First-principles data

According to r²SCAN+rVV10, trigonal In3PS2 (#156) has a hole mass in the heaviest direction of 1.67 mₑ, a holes' distance to the next band at their edge of 0.14 eV, an electrons' least distance to the next band, among the states near their edge of 1.29 eV, a holes' least distance to the next band, among the states near their edge of 0.04 eV and a mean mass of the heavier carrier of 0.33 mₑ.